Computed values

hybrid DFT (HSE06) run on BaRh2GeP, (100) thin film, ≈8 Å thick, Rh → Ru substitution at the outermost Rh sites finished: computed band-gap energy = 0.00 eV